Simulation summary

* In3Al2N2P3 [Imm2], (100) surface, 7.5 Å film: r²SCAN electron affinity (EA) 4.30 eV
* Ir5InAl4(101) slab [P4/mmm], 8.8 Å film: PBEsol workfunction 4.19 eV
* NiTl2OsO6 [Fm-3m], In on the Ni site, 1 in 4: r²SCAN (remark: not the ground state) M_tot per cell 6.985 μ_B, maximum site-projected spin moment 1.754 μ_B
* NbAsTe [C2/m], Mo on the Nb site, 1 in 10: HSE06 density of states within about 0.4 eV of the Fermi energy 0.460 states/eV per atom
* chalcopyrite ZGP [I-42d], Co on the Ge site, 1 in 8: HSE06 calculated E_LUMO − E_HOMO 0.000 eV, M_tot per cell 1 μ_B, maximum site-projected spin moment 1.666 μ_B
* MnCl2Br2 [P-1], neutral Mn vacancy, 30-atom cell: rVV10 M_tot per cell 15 μ_B, maximum site-projected spin moment 2.716 μ_B
* L12 Pd3Sn, Ni on the Pd site, 1 in 24: r2SCAN+rVV10 substitution energy 0.75 eV
* BaPt2Ga2 [I4/mmm], Sr on the Ba site, 1 in 5: vdW-DF (remark: doubtful: it includes the strain energy of another functional's geometry) substitution energy -0.01 eV